At the rev-vdW-DF2 level, InGaSTe (R3m, rhombohedral) shows an electron effective mass of 0.10 electron masses.

According to DFT (PBEsol), Ga2Al4P3As3 (Pm) (-0.5% biaxial strain in the (001) plane) has an electron effective mass of 0.33 electron masses.

At the DFT (PBEsol) level, CaSnTeO6 (P312) (+3% uniaxial strain along [1-100], other dimensions held) shows an electron effective mass of 0.40 electron masses.

According to r²SCAN+D3(BJ), C₉H₆FNO₃Se (P1̄, triclinic) (lattice fixed to that of C₉H₆FNO₃S) (remark: doubtful) has an electron effective mass of 3.13 electron masses.

According to WC, K2NiF4-type calcium orthogermanate (I4/mmm, tetragonal) (under biaxial strain of +1.5% in the (100) plane, other dimensions fixed) has an electron effective mass of 0.40 electron masses.

According to rVV10, carbon disulphide (P4₂/mnm, tetragonal) (remark: doubtful) has an electron effective mass of 1.04 electron masses.

According to HLE17, P₂Te₂S (R3̄m, rhombohedral) (remark: doubtful) has an electron effective mass of 0.12 electron masses.

According to DFT (r2SCAN), Cu₄Cl₂IBr (I4̄, tetragonal) has an electron effective mass of 0.22 electron masses.

At the DFT-LDA level, CdScPS (R3m, rhombohedral) shows an electron effective mass of 0.24 electron masses.

At the DFT (PBEsol) level, Al₂SSeTe (P1, triclinic) (ordered P1 structure with 62% unlike-atom pairs) (remark: doubtful: it relaxed to a cell whose proportions differ from the given one's by over 8%) shows an electron effective mass of 0.39 electron masses.

At the DFT (PBEsol) level, antimony sulfide (R3̄c, rhombohedral) (under 1 GPa) (remark: doubtful: it relaxed to a cell whose proportions differ from the given one's by over 8%) shows an electron effective mass of 0.20 electron masses.

According to hybrid DFT (HSE06), AlGa₃N₄ (Amm2, orthorhombic) (lattice fixed to that of AlIn₃N₄) has an electron effective mass of 0.15 electron masses.

According to r²SCAN+D3(BJ), Sn₃SiS₄Se₄ (P2/m, monoclinic) (under biaxial strain of +1.5% in the (100) plane) has an electron effective mass of 0.38 electron masses.

According to PBEsol+D3(BJ), C₄H₁₀F₄GeS₂ (P2₁/c, monoclinic) (remark: doubtful) has an electron effective mass of 3.53 electron masses.

According to DFT (r2SCAN), Ca4NiSe5 (R-3m) has an electron effective mass of 1.91 electron masses.

According to DFT (r2SCAN), Ag3AuZn2O8 (P-1) has an electron effective mass of 1.00 electron masses.

According to HSE06+D3, C7H16F3NO3S (P-1) has an electron effective mass of 1.09 electron masses.

According to rVV10, C₄H₁₀N₂O₄ (P2₁2₁2₁, orthorhombic) (under biaxial strain of -0.5% in the (001) plane) has an electron effective mass of 3.37 electron masses.

At the DFT (r2SCAN) level, Pb₄SSeTe₂ (Imm2, orthorhombic) shows an electron effective mass of 0.29 electron masses.

At the hybrid DFT (HSE06) level, BaLi₄As₂ (R3̄m, rhombohedral) (lattice fixed to that of BaLi₄Sb₂) shows an electron effective mass of 0.42 electron masses.

According to DFT (r2SCAN), Al3GaBP5 (Cm) (-1% uniaxial strain along [001]) has an electron effective mass of 0.35 electron masses.

At the GLLB-SC level, CsRbK2Sr4Bi4 (I4mm) shows an electron effective mass of 0.21 electron masses.

At the hybrid DFT (HSE06) level, Cd₃SbBr₃ (Pm, monoclinic) shows an electron effective mass of 0.19 electron masses.

According to hybrid DFT (HSE06), Pb₂LiCuS₂F₂ (P4̄m2, tetragonal) (under biaxial strain of -1.2% in the (001) plane) has an electron effective mass of 0.38 electron masses.

According to r²SCAN+D3(BJ), Sn₃Se₅Te (R3, rhombohedral) has an electron effective mass of 0.30 electron masses.

According to GLLB-SC, C28H26Pb2 (P-1) has an electron effective mass of 2.68 electron masses.

At the DFT-LDA level, C₁₀H₄N₂S₂ (P1̄, triclinic) (under biaxial strain of +1% in the (010) plane, other dimensions fixed) shows an electron effective mass of 2.41 electron masses.

According to HSE06+D3(BJ), C50H56F4N4S2 (P-1) has an electron effective mass of 1.82 electron masses.

At the GLLB-SC level, Sn₂SSe (Pmc2₁, orthorhombic) shows an electron effective mass of 0.26 electron masses.

According to SCAN+rVV10, Si3GeC2 (Cmc21) (-0.5% uniaxial strain along [100]) has an electron effective mass of 0.30 electron masses.

According to rVV10, beta-tin monoselenide (Cmcm, orthorhombic) (remark: doubtful) has an electron effective mass of 0.09 electron masses.

At the DFT (r2SCAN) level, CsKAu2Cl8 (C2) (+4.5% shear strain between [010] and [001]) (remark: doubtful) shows an electron effective mass of 4.93 electron masses.